- cubic V3Mn [Fm-3m, No. 225]: MACE-MPA-0 (machine-learned potential) energy of formation -0.18 eV/atom
- orthorhombic Zr2TiIr2RhIn3 [Amm2, No. 38]: hybrid DFT (HSE06) energy of formation -0.77 eV/atom
- tetragonal CsKH2Br4 [I422, No. 97]: hybrid DFT (HSE06) energy of formation -1.14 eV/atom
- tetragonal Ti5In4Al [P4/mmm, No. 123]: DFT (PBEsol) energy of formation -0.26 eV/atom
- tetragonal Cs3Ag2Cl3IBr [I-4m2, No. 119]: LAK (remark: doubtful: it includes the strain energy of another functional's geometry) energy of formation -1.58 eV/atom
- TiV3In2 [Amm2]: AM05 (remark: doubtful: it includes the strain energy of another functional's geometry) energy of formation 0.01 eV/atom
- NbRh3 [Pm-3m]: vdW-DF3-opt1 (remark: doubtful: it includes the strain energy of another functional's geometry) energy of formation -0.55 eV/atom
- rhombohedral V7Co6 [R-3m, No. 166]: DFT (r2SCAN) energy of formation -0.09 eV/atom
- tetragonal MoRu2Al [P4/mmm, No. 123]: DFT (r2SCAN) energy of formation -0.40 eV/atom
- monoclinic Ta5S8 [C2/m, No. 12]: r2SCAN+D3(BJ) energy of formation -1.27 eV/atom
- trigonal BaRuPtO6 [P312, No. 149]: MACE-MPA-0 (machine-learned potential) energy of formation -1.43 eV/atom
- monoclinic TaCoTe2 [P21/c, No. 14]: r2SCAN+rVV10 (remark: doubtful: it includes the strain energy of another functional's geometry) energy of formation -0.30 eV/atom
- Hf2Nb7C6 [P1]: hybrid DFT (HSE06) (remark: doubtful: it includes the strain energy of another functional's geometry) energy of formation -0.77 eV/atom
- monoclinic ZrTiV2Mo4N8 [C2/m, No. 12]: DFT (r2SCAN) energy of formation -0.94 eV/atom
- monoclinic ZrTiGeSi3 [C2, No. 5]: DFT (LDA) (remark: doubtful: it includes the strain energy of another functional's geometry) energy of formation -0.59 eV/atom
- orthorhombic Sc3AlO6 [Cmc21, No. 36]: DFT (PBEsol) energy of formation -3.43 eV/atom
- trigonal Ni3CuAl6 [P3m1, No. 156]: hybrid DFT (HSE06) energy of formation -0.58 eV/atom
- monoclinic Cs2Ga2P2O [C2/m, No. 12]: SevenNet-l3i5 (machine-learned potential) energy of formation -0.79 eV/atom
- tetragonal AuAg2Sn [I-4m2, No. 119]: r2SCAN+rVV10 energy of formation -0.03 eV/atom
- trigonal VTaCSe2 [P3m1, No. 156]: MS-PBEl (remark: doubtful: it includes the strain energy of another functional's geometry) energy of formation -0.68 eV/atom
- hexagonal BaMo3Se3 [P63/m, No. 176]: DFT (PBEsol) energy of formation -0.86 eV/atom
- monoclinic Li11MgNi4Ag2 [Cm, No. 8]: MACE-MPA-0 (machine-learned potential) energy of formation 0.01 eV/atom
- monoclinic CsHgBrI2 [P21/m, No. 11]: DFT (LDA) (remark: doubtful: it includes the strain energy of another functional's geometry) energy of formation -1.12 eV/atom
- cubic Ti5Cu3 [Im-3m, No. 229]: DFT (LDA) energy of formation -0.02 eV/atom
- orthorhombic SnSeTe [Pnma, No. 62]: PET-MAD-S 1.6 (machine-learned potential) energy of formation -0.23 eV/atom
- orthorhombic Sc3CoAg2 [Cmmm, No. 65]: DFT (LDA) (remark: doubtful: it includes the strain energy of another functional's geometry) energy of formation -0.33 eV/atom
- Ba2Mg2AsPH2 [P31m]: hybrid DFT (HSE06) energy of formation -0.92 eV/atom
- rhombohedral Bi3Se4 [R-3m, No. 166], two-dimensional crystal, 1-layer slab: r2SCAN+D3(BJ) energy of formation -0.30 eV/atom
- orthorhombic AuCu2Zn [Pmmm, No. 47]: r2SCAN+SOC (remark: doubtful: it includes the strain energy of another functional's geometry) energy of formation -0.10 eV/atom
- rhombohedral NaCa3Ta4N8 [R-3m, No. 166]: BEEF-vdW (remark: doubtful: it includes the strain energy of another functional's geometry) energy of formation -1.12 eV/atom
- tetragonal Hf4VN4 [I4/m, No. 87]: PET-OMat-S (machine-learned potential) energy of formation -1.51 eV/atom
- orthorhombic Ta5Tl3 [Cmmm, No. 65]: DFT (r2SCAN) (remark: doubtful: it includes the strain energy of another functional's geometry) energy of formation 0.41 eV/atom